Simulation summary

SrAgZn₂ (Pmn2₁, No. 31); r2SCAN meta-GGA; unscreened plasma energy of the conduction electrons: 4.94 eV; lowest unscreened intraband plasma energy over electric-field directions: 2.49 eV; energy of the lowest-lying plasmon: 9.84 eV; −Re(ε)/Im(ε) at a wavelength of 633 nm: 1.0; solar absorptance at zero transmittance: 26 %; visible light transmittance of a 10 nm film: 37 %
TaNbMoCr (F4̄3m, No. 216); r2SCAN meta-GGA; unscreened plasma energy of the conduction electrons: 6.22 eV; energy of the lowest-lying plasmon: 10.94 eV; solar absorptance at zero transmittance: 37 %; visible light transmittance of a 10 nm film: 17 %; average interband contribution to Im(ε) in the 800–2500 nm range: 40
Ca2Si3 (Cmcm); r2SCAN meta-GGA; unscreened plasma energy of the conduction electrons: 3.62 eV; lowest unscreened intraband plasma energy over electric-field directions: 2.03 eV; energy of the lowest-lying plasmon: 13.97 eV; −Re(ε)/Im(ε) at a wavelength of 633 nm: 0.28; solar absorptance at zero transmittance: 49 %; visible light transmittance of a 10 nm film: 62 %
BaAgAl (P2₁/c, No. 14); r2SCAN meta-GGA; unscreened plasma energy of the conduction electrons: 2.29 eV; lowest unscreened intraband plasma energy over electric-field directions: 2.04 eV; energy of the lowest-lying plasmon: 8.82 eV; −Re(ε)/Im(ε) at a wavelength of 633 nm: 0.29; solar absorptance at zero transmittance: 42 %; visible light transmittance of a 10 nm film: 35 %